Simulation summary

- Mo3MgS4 (P-1), S-site Se (site 3 of 4), sublattice concentration 1/16: LDA computed widest band gap in the vicinity of the Fermi level 1.042 eV, computed HOMO-LUMO energy gap ΔE_HL 1.042 eV
- vacancy-ordered double perovskite TiRb2Br6, neutral Br self-interstitial, simulation box of 36 atoms: DD-RSH-CAM (remark: doubtful) computed widest band gap in the vicinity of the Fermi level 2.026 eV, computed HOMO-LUMO energy gap ΔE_HL 2.026 eV, net spin magnetization integrated over the cell 1 μB, highest spin moment of any atom 0.420 μB